Calculated properties

r2SCAN+rVV10 gives ClF₃ on the bare aluminum (111) surface (coverage 0.91 per nm², reacted: split into Cl (on Al) and 3 × F (on Al), 3 Cl-F bonds opened) a work function change on adsorption of 0.69 eV. rev-vdW-DF2 predicts that Ru(acac)2(CO)2 adsorbed on Al-terminated RuAl(100) precovered with 1.9 acac per nm² (1.61 nm² cell, acac: acetylacetonate) (remark: an adsorbed state may be short-lived) has a work function change on adsorption of 1.10 eV.